Calculated properties

Bi2 Hg1 P2 [C2/m] / HSE06 with spin-orbit coupling / band gap by HSE06 with spin-orbit coupling 0.00 eV / inversion energy by HSE06 (negative if inverted) -0.18 eV
YAgS2 [R-3m] / r2SCAN / energy of formation -1.53 eV per atom
Hf6 Ru1 Sb2 [P-62m] / linear response in r²SCAN / electron-phonon coupling λ 0.73
La2CdSnO6 [P21/c], carriers: holes / HSE06 / least vertical distance from the holes' band to the next, near its edge, in HSE06 0.00 eV
Ac1 Au1 Se2 [R-3m] / r2SCAN / net moment 0.00 μB per atom
RbInI2 [P4/mmm] / r²SCAN+rVV10 with independent particles and r²SCAN+rVV10's gap, where absorption reaches 1 per μm (remark: by direct transitions alone, 0.73 eV above the indirect gap) / photon energy at which absorption reaches 1 per μm 3.02 eV
Zn3PoBr4 [P1] / r²SCAN+rVV10 / energy of formation -0.79 eV per atom
Bi1 Br6 K1 Rb2 [Fm-3m] / HSE06 / theoretical band gap 4.29 eV
As1 S1 Sb2 Th2 [P4mm] / phonons alone in PBEsol, at 300 K / mean free path of electrons at 300 K 16.6 nm
Be1 F7 Na1 Sn1 [P2_1/c] / r²SCAN+rVV10 / static permittivity 3.7
Pb2 Sn1 [P-3m1] / r2SCAN / net moment 0.00 μB per atom
silver antimony sulfide [Fd-3m] / an optimally tuned hybrid with spin-orbit coupling / theoretical band gap 0.70 eV [experiment: AgSbS2 (phase not stated): band gap = 1.72 eV]
C1 Hf2 S2 Ti1 [R3m] / r2SCAN / volume 14.9 Å³ per atom
C4 Hg1 N4 S4 Sr1 [I222] / r2SCAN / density 2.82 g/cm³ / energy above competing phases 273 meV/atom / cohesive energy 4.67 eV/atom
WI6 [P-31m] / rev-vdW-DF2 / density 6.25 g/cm³ / states at Fermi level 0.15 per eV per atom
Al1 Na3 O8 P2 [P-4c2] / r²SCAN+rVV10 / volume 13.8 Å³ per atom